First-principles data

compound & symmetry & case & functional & remark & result \\
\hline
rhombohedral FeGa & R$\bar{3}$m & substitutional ruthenium on the iron site (RuFe) (site 1 of 3), 1 in 13 & PBEsol & doubtful & net spin moment of the cell 22.42 μB \\
orthorhombic SrLa$_{2}$O$_{4}$ & Cmcm & substitutional barium on the lanthanum site (BaLa), 25% Ba & PBEsol+D3(BJ) & - & net spin moment of the cell 1 μB; largest spin moment on one atom 0.421 μB \\
4H-zinc sulfide & - & substitutional scandium on the zinc site (ScZn) (site 2 of 2), 1 in 16 & r2SCAN & doubtful: the moment doesn't fit the electron count, so bands are partly filled on this k-mesh & net spin moment of the cell 0.889 μB; largest spin moment on one atom 0.488 μB \\
anatase titanium dioxide & - & substitutional phosphorus on the titanium site (PTi), 1 in 10 & PBEsol+U & doubtful & net spin moment of the cell 0.024 μB; largest spin moment on one atom 0.006 μB \\
monoclinic Be$_{2}$Hg$_{5}$Te$_{7}$ & Cm & neutral missing mercury atom (VHg) (site 4 of 5), 42-atom cell & mBEEF & doubtful: the moment doesn't fit the electron count, so bands are partly filled on this k-mesh & net spin moment of the cell 0.666 μB; largest spin moment on one atom 0.059 μB \\
monoclinic CaV$_{2}$O$_{5}$ & P2$_{1}$/m & substitutional chlorine on the oxygen site (Cl$_{O}$) (next to 3 V), 1 in 20 & PBEsol & doubtful: it relaxed to a cell whose proportions differ from the given one's by over 8% & net spin moment of the cell 1 μB; largest spin moment on one atom 0.864 μB \\
tetragonal ordered Ga$_{0.25}$Al$_{0.75}$N & I$\bar{4}$2m & substitutional carbon on the nitrogen site (CN), 1 in 20 & MGGAC & - & net spin moment of the cell 0.996 μB; largest spin moment on one atom 0.330 μB \\
rhombohedral KYIn$_{2}$Cl$_{6}$ & R3 & substitutional titanium on the yttrium site (TiY), 1 in 4 & PBEsol & - & net spin moment of the cell 1 μB; largest spin moment on one atom 0.833 μB \\